Calculations on gaseous GeI (name: iodogermylidyne radical) with binary-encounter-Bethe (BEB) theory on Hartree-Fock orbitals with an ωB97M-V threshold (remark: not checked against measurements) yield a peak electron-impact TICS of 9.80 Å² and an incident electron energy at maximum ionization cross section of 49 eV.